Computed values

Hf$_{2}$V$_{3}$Ga$_{4}$ in P2$_{1}$/c by DFT (r2SCAN) -> PDOS(E$_{F}$) of hafnium 5d orbitals per eV per atom of Hf 0.39, PDOS(E$_{F}$) of vanadium 3d orbitals per eV per atom of V 0.49, PDOS(E$_{F}$) of gallium 4s orbitals per eV per atom of Ga 0.006, PDOS(E$_{F}$) of gallium 4p orbitals per eV per atom of Ga 0.094
Ta$_{7}$B$_{4}$C$_{4}$ in Immm by DFT (r2SCAN) -> B–B nearest-neighbor distance 1.82 Å, nearest-neighbour Ta–C distance 2.12 Å, nearest-neighbour Ta–B distance 2.34 Å